According to HSE06 ΔSCF on r²SCAN+rVV10 geometries, a Cl atom (in ClH2NOV; bonded to V) of the adsorbed product of the step O-VOCl2* + NH3 → O-VOCl(NH2)* + HCl (earlier: VOCl3 binds at O-H and loses Cl as HCl) on α-cristobalite SiO2(101) with 4.9 single silanols per nm² (coverage 0.61 per nm²) (remark: its lab check passed, but had no case like this; the product may have lower forms) has an EB(Cl 2p3/2) (adsorbate-free surface E_vac = 0, calibrated to one experimental line) of 205.00 eV.

According to PBEsol ΔSCF on r²SCAN+rVV10 geometries, a Cl atom (bonded to Mo) of intact adsorbed MoO2Cl2 on hydroxylated m-HfO2(-111) with 2.3 terminal OH, 2.3 bridging OH and 2.3 H2O per nm² (adsorption density 0.76 nm⁻²) (remark: its lab check passed, but had no case like this; a bond of the surface opens) has an EB(Cl 2p3/2) (adsorbate-free surface E_vac = 0, calibrated to one experimental line) of 203.77 eV.

At the r²SCAN ΔSCF on r²SCAN+rVV10 geometries level, a Cl atom (bonded to Zr, and to Al of the surface; one of 2 alike) of intact adsorbed ZrCl4 on bare amorphous Al2O3 substrate (adsorption density 0.90 nm⁻²) (remark: its lab check passed, but had no case like this; one small patch, and a learned potential made the glass; at best metastable, as a reacted form is lower) shows an EB(Cl 2p3/2) (adsorbate-free surface E_vac = 0, calibrated to one experimental line) of 205.37 eV.

According to r²SCAN ΔSCF on r²SCAN+rVV10 geometries, a Cl atom (bonded to Mo, and to Ti of the surface; one of 4 alike) of intact adsorbed MoCl5 on clean (001)-oriented C54 TiSi2 surface (adsorption density 0.64 nm⁻²) (remark: its lab check passed, but had no case like this; the thin slab distorts; the surface is metastable, as it has a lower form; at best metastable, as a reacted form is lower) has an EB(Cl 2p3/2) (EF = 0, calibrated to one experimental line) of 198.55 eV.

At the PBEsol ΔSCF on r²SCAN+rVV10 geometries level, a surface Cl atom (bonded to Mg of the adsorbate; 0.5 Å above the adsorbate-free surface's top heavy atom) beside reacted MgCp2 (turned into C10H10ClMg (with Cl from the slab, on Cl and Si)) on Cl:Si0.5Ge0.5(100)-(2×1) with both atoms of every dimer singly Cl-terminated (adsorption density 0.82 nm⁻²) (remark: its lab check passed, but had no case like this; one random arrangement of the alloy; other products may be lower) shows an EB(Cl 2p3/2) (adsorbate-free surface E_vac = 0, calibrated to one experimental line) of 203.17 eV.

According to r²SCAN ΔSCF on r²SCAN+rVV10 geometries, a Cl atom (in Cl3Si; bonded to Si, and to Zn of the surface; Cl-Si 2.17 Å, Cl-surface Zn 2.42 Å) of the adsorbed product of the step Si2Cl6 → SiCl3* + SiCl3* (SiCl3 = trichlorosilyl) on bare wurtzite ZnO(10-10) surface (adsorption density 0.75 nm⁻²) (remark: its lab check passed, but had no case like this; the product may have lower forms) has an EB(Cl 2p3/2) (adsorbate-free surface E_vac = 0, calibrated to one experimental line) of 204.86 eV.

According to r²SCAN ΔSCF on r²SCAN+rVV10 geometries, a Cl atom (bonded to 3 F, and to O of the surface) of intact adsorbed ClF3 on bare TiO2 anatase (101) surface (adsorption density 0.86 nm⁻²) (remark: its lab check passed, but had no case like this; at best metastable, as a reacted form is lower; less sure, as electrons probably drifted into a level that the hole pulls down; functionals disagree widely) has an EB(Cl 2p3/2) (adsorbate-free surface E_vac = 0, calibrated to one experimental line) of 209.48 eV.

According to PBEsol ΔSCF on r²SCAN+rVV10 geometries, a Cl atom (bonded to Si) of intact adsorbed SiH2Cl2 on hydroxylated m-ZrO2(-111) slab with 4.5 bridge-bonded OH per nm² of surface (adsorption density 0.75 nm⁻²) (remark: its lab check passed, but had no case like this; at best metastable, as a reacted form is lower; a bond of the surface opens) has an EB(Cl 2p3/2) (adsorbate-free surface E_vac = 0, calibrated to one experimental line) of 202.97 eV.